First-principles data

When Cs2HfO3 [No. 63] is calculated with r²SCAN, the density is 6.330 g/cm³, the mean distance to the nearest neighbour is 2.354 Å, the lattice constant a is 11.33 Å, the lattice constant b is 7.737 Å, the lattice constant c is 5.892 Å and the shortest distance from Hf to another atom is 1.909 Å.